Calculated properties

GaSi<sub>3</sub>Y<sub>4</sub> [Cm]
functional: r²SCAN+rVV10
density of states within about 0.2 eV of the Fermi energy: 0.550 states/eV per atom

CaCl<sub>4</sub>Cu<sub>2</sub> [P-42m]
functional: DFT-PBEsol
remark: doubtful
orientationally averaged effective hole mass (harmonic average): 2.491 mₑ

ScAlSi2O7 [C2], on the lattice of LuAlSi2O7
functional: DFT-PBEsol
softest optical mode frequency at q = 0 (negative if unstable): 104.5 cm⁻¹
direction-averaged optical dielectric constant: 3.452
static refractive index n(0) averaged over directions: 1.858

ordered Zr<sub>1.5</sub>Ti<sub>0.5</sub>N [Amm2]
functional: DFT-r2SCAN
mean atomic volume: 15.2 Å^3/atom

β-beryllium oxide
functional: WC
E<sub>form</sub>: -2.78 eV/atom
experimental value: BeO (bromellite, P63mc): formation enthalpy = -609.4 kJ/mol (298.15 K)

Ga<sub>2</sub>Li<sub>2</sub>S<sub>3</sub>Se [C2]
functional: SevenNet-0 (machine-learned potential)
E<sub>form</sub>: -1.00 eV/atom

AgMg<sub>4</sub>Rh [P4/mmm]
functional: DFT-HSE06
mean atomic volume: 18.1 Å^3/atom

ordered Rb<sub>0.5</sub>Na<sub>2.5</sub>P [P3m1]
functional: PET-OMat-S (machine-learned potential)
Hill-averaged shear modulus G<sub>H</sub>: 10.30 GPa
modulus of elasticity (Hill average): 25.33 GPa
elastic modulus C<sub>11</sub>: 40.91 GPa
elastic modulus C<sub>12</sub>: 15.76 GPa
elastic modulus C<sub>13</sub>: 6.84 GPa
elastic modulus C<sub>33</sub>: 16.93 GPa

trigonal BaSi2 [P-3m1]
functional: DFT-PBEsol
phonon contribution to the basal-plane electrical resistivity at 300 K: 22.86 μΩ·cm
ρ<sub>ph</sub>(300 K) along c: 41.64 μΩ·cm
electron-phonon coupling parameter: 0.419
electron MFP at 300 K: 7.849 nm

Bi<sub>2</sub>GeSe<sub>4</sub> [R-3m]
functional: r²SCAN+rVV10
remark: without LO-TO splitting
highest phonon wavenumber at q = 0 (without LO–TO splitting): 188 cm⁻¹

β-copper(I) tetraiodomercurate(II), -3% uniaxial strain along [001]
functional: DFT (LDA)
E<sub>strain</sub>: 1.489 meV atom⁻¹
axial stress under uniaxial loading (tensile positive): -0.503 GPa

Cd<sub>2</sub>MgS<sub>8</sub>Zn<sub>5</sub> [P3m1]
functional: DFT-PBEsol
elastic modulus C<sub>33</sub>: 131.2 GPa
elastic modulus C<sub>44</sub>: 20.38 GPa
VRH Poisson's ratio: 0.338
speed of sound (longitudinal, polycrystalline): 4.999 km/s
aggregate shear-wave velocity V<sub>S</sub>: 2.475 km/s
θ<sub>D</sub> from the mean sound velocity: 300.2 K

ordered BaSn<sub>0.5</sub>Ge<sub>0.5</sub> [Amm2], +1.5% biaxial strain in the (001) plane
functional: DFT-PBEsol
calculated energy band gap: 0.00 eV

AsCu<sub>2</sub>Te [P-6m2]
functional: DFT-HSE06
density of states within about 0.2 eV of the Fermi energy: 0.443 states/eV per atom
average v<sub>F</sub>: 8.480 10⁵ m/s

C<sub>4</sub>SiTaTi<sub>2</sub> [P3m1]
functional: DFT-HSE06
remark: without LO-TO splitting
highest phonon wavenumber at q = 0 (without LO–TO splitting): 777 cm⁻¹

ordered Ga<sub>0.2</sub>Sc<sub>0.8</sub>N [Imm2]
functional: DFT-PBEsol
remark: doubtful
electron band mass: 0.92 mₑ